First-principles data

compound  symmetry  case  functional  remark  result
KRbAl2As2O  P-1  -  GGA-PBEsol  -  average volume per atom 23.0 Å^3/atom
Ag8Sb  I4/mmm  (100) surface plane, 4.3 Å thick film  GGA-PBEsol  -  specific surface energy 1.12 J/m^2
Hf2WAl2Ga  C2/m  -  r²SCAN  -  K_0 156 GPa
NbCoGe  Pnma  (010) surface plane, 7.4 Å thick film  r²SCAN  -  electron work function 4.58 eV
Co2Pd2Ni5  C2/m  (100) surface plane, 20.5 Å thick film  EAM (force field)  -  specific surface energy 2.13 J/m^2
Sc6SiSe5  -  (010)-oriented film, t_film ≈ 12 Å, surface ∥ parent {110}_cubic, outermost Sc → Fe  r²SCAN  -  electron work function 4.63 eV
Mg3Cd3S4Te2  Cm  neutral Mg interstitial, 36-atom cell, from the pure elements  MS0  doubtful: it includes the strain energy of another functional's geometry  defect formation enthalpy ΔH_f 0.99 eV
LaCu4Ga  F-43m  substitutional nickel on the copper site, 1 out of 16  HSE06  doubtful: it includes the strain energy of another functional's geometry  substitution energy 0.23 eV